Computed values

DFT (PBEsol) predicts that hafnium(IV) telluride (HfTe2) [Fd-3m] has a cell volume per atom of 29.5 A^3/atom.